First-principles data

Sr4RuFe3O12 in P4/mmm
functional: HSE06
remark: doubtful: the cells may be in different spin or electronic states, so their differences needn't come from the stated change
electronic density of states near the Fermi level (within about 0.4 eV): 0.027 states/eV per atom
DOS spin polarization near EF: 59.87 %

HfTiMo2N4 in C2/m, neutral Hf vacancy, 32-atom cell
functional: r²SCAN+SOC
electronic density of states near the Fermi level (within about 0.4 eV): 0.462 states/eV per atom